DFT-PBE run on InGaZnO4 in R3m, Cd substituting for Zn, 1 in 7 finished: energy of substitution = 0.96 eV
MS2 run on 3C-SiC in F-43m, P substituting for C, 1 in 27 (remark: doubtful: it includes the strain energy of another functional's geometry) finished: energy of substitution = 2.30 eV
DFT-PBEsol run on Al₂CdS₄ in I4₁/amd, Zn_Cd, 1 of 4 replaced (remark: doubtful) finished: energy of substitution = -0.39 eV
DFT-PBEsol run on La2FeAlO6 in R-3, Hg substituting for Al, 1 in 4 (remark: doubtful) finished: energy of substitution = 8.47 eV
PBE+D3(BJ) run on TaNbW2S8 in Pmm2, Bi substituting for W (site 2 of 2), 1 in 4 finished: energy of substitution = 4.55 eV
revTPSS run on Y2Ni2SiTe in R3m, Hf substituting for Y (site 1 of 2), 1 in 8 (remark: doubtful: it includes the strain energy of another functional's geometry) finished: energy of substitution = 0.48 eV
DFT-PBE run on MoTiN₂ in P-6m2, O_N, 1 of 18 replaced (remark: doubtful: it includes the strain energy of another functional's geometry) finished: energy of substitution = -0.80 eV
revTPSS run on NbTaLi₂O₆ in R-3, W_Nb, 1 of 4 replaced (remark: doubtful: it includes the strain energy of another functional's geometry) finished: energy of substitution = 1.91 eV
SCAN run on wulfenite (MoPbO₄) in I4₁/a, W_Mo, 1 of 4 replaced (remark: doubtful: it includes the strain energy of another functional's geometry) finished: energy of substitution = -0.29 eV
DFT-r2SCAN run on BaZn2P2 in I4/mmm, Se substituting for P, 1 in 10 finished: energy of substitution = -0.29 eV
DFT (LDA) run on NaSn2 in C2/m, In substituting for Sn (site 2 of 5), 1 in 16 (remark: doubtful: it includes the strain energy of another functional's geometry) finished: energy of substitution = 0.10 eV
WC run on ordered InSe₀.₅S₀.₅, Sb_Se in a sheet, 1 of 8 replaced (remark: doubtful: it includes the strain energy of another functional's geometry) finished: energy of substitution = 2.21 eV
SevenNet-0 (machine-learned potential) run on cubic BiLi₃, Ca_Li (next to 4 Bi and 4 Li), 1 of 24 replaced finished: energy of substitution = 0.12 eV
rSCAN run on Mo₃TaS₈ in Pmm2, Br_S (site 1 of 4), 1 of 16 replaced (remark: doubtful: it includes the strain energy of another functional's geometry) finished: energy of substitution = -0.05 eV
PET-OMat-S (machine-learned potential) run on Cd2GaTaP4 in Pmm2, Ge substituting for P (next to 2 Cd and 2 Ta), 1 in 16 finished: energy of substitution = 1.64 eV
PET-OMat-S (machine-learned potential) run on Mg₂Na₂SbAs in Pmma, Se_Sb, 1 of 4 replaced finished: energy of substitution = -0.85 eV